Calculated properties

threefold-coordinated Si with two C and one N neighbours and an unpaired dangling bond, near the nitrided SiO2/4H-SiC(11-20) interface, 0.7 Å into the 4H-SiC from interface 1 / HISS (remark: one site in one model; shallow levels aren't counted) / stable charge with the Fermi level at the VBM of 4H-SiC 1 e / stable charge with the Fermi level at the CBM of 4H-SiC -1 e